Calculated properties

compound	symmetry	system	method	remark	result
ordered Hf$_{0.5}$Zr$_{0.5}$O$_2$	Pc, no. 7	pair made of an oxygen vacancy and a magnesium substitutional on hafnium, -2 charge state, polar o-phase, Hf and Zr ordered on alternate (001) planes, O site with O–Hf = 2.13–2.25 Å (×2) and O–Zr = 2.13–2.26 Å (×2)	r2SCAN	such values missed their lab check, which had only other elements	initial-state Zr 3d binding-energy shift from the perfect crystal (one atom 2.7 Å from the defect's centre) -0.84 eV; initial-state Zr 3d binding-energy shift from the perfect crystal (one atom 2.9 Å from the defect's centre) -0.67 eV
monoclinic zirconium(IV) oxide	P2$_1$/c, no. 14	pair made of a native oxygen interstitial and a native oxygen interstitial, charge state +2	r2SCAN	such values missed their lab check, which had only other elements	initial-state Zr 3d binding-energy shift from the perfect crystal (mean over 2 atoms 2.2 Å from the defect's centre) 0.65 eV; initial-state Zr 3d binding-energy shift from the perfect crystal (one atom 3.6 Å from the defect's centre) 0.57 eV; initial-state Zr 3d binding-energy shift from the perfect crystal (one atom 3.9 Å from the defect's centre) 0.39 eV